DFT results

Calculations on a N_i-Y_Al pair in wurtzite AlN (charge 0, spin 1/2, about Cs symmetry, nucleus: Al with 4 N at 1.79 to 1.88 Å, 1.79 Å from the atom with the most spin, mean of 2 alike) with PBEsol on HSE06 geometries (remark: the isotropic part lacks core polarization) yield an isotropic component of the aluminum-27 hyperfine interaction of 36.5 MHz and a b(²⁷Al) = (A∥ − A_iso)/2 of 6.88 MHz.